Calculated properties

A neutral oxygen interstitial in orthorhombic CHfTi2 [Cmmm] (36-site supercell) was studied in HSE06, where its D(E) averaged from about 0.4 eV below to about 0.4 eV above EF equals 0.497 states/eV per atom. Within SevenNet-l3i5 (machine-learned potential), rhombohedral Ni9TiYZr [R3m] is found to have a formation enthalpy of -0.42 eV/atom. Within vdW-DF2, the (10-10) hexagonal AlHfPt surface [P-62m] (12.3 Å slab) is found to have a D(E) averaged from about 0.2 eV below to about 0.2 eV above EF of 0.547 states/eV per atom. Within PBEsol, monoclinic Ge2O6V [C2/c] is found to have a magnetic moment per atom of 0.11 μ_B/atom. Within HSE06, orthorhombic Co4Ge2Si2Ta3 [Immm] is found to have a D(E) averaged from about 0.4 eV below to about 0.4 eV above EF of 0.299 states/eV per atom. TaCrAlC [P-6m2] was studied in PBEsol+DMFT, where its largest local d moment surviving at long times in the paramagnet equals 0.490 μ_B and its largest equal-time local magnetic moment of any d shell equals 1.989 μ_B. The (010) surface of V5Cu [Cmmm] (12.0 Å film) was studied in HISS, where its work function Φ equals 4.42 eV. rhombohedral ordered Cd0.6Zn0.4S0.4Se0.6 [R3m] was studied in PBEsol, where its reciprocal of the direction-averaged inverse hole effective mass equals 0.239 m0. the (110) orthorhombic aluminum selenide surface [Imm2] (7.3 Å slab) was studied in PBEsol, where its electron affinity (EA) equals 3.94 eV. Within HSE06, a neutral niobium self-interstitial in hexagonal C2InNb4Si [P-6m2] (relative to the pure elements, supercell of 32 atoms) (remark: doubtful: it includes the strain energy of another functional's geometry) is found to have a formation energy E_f of 1.47 eV. Within r2SCAN, Ba4Sr2AlGaO2 [I4/mmm] is found to have a Debye temperature derived from elastic moduli of 228.2 K. the (100) orthorhombic ordered Hg0.2Zn0.8S0.2Te0.8 surface [Imm2] (6.4 Å slab) was studied in MACE-MPA-0 (machine-learned potential), where its surface energy γ equals 0.20 J/m^2.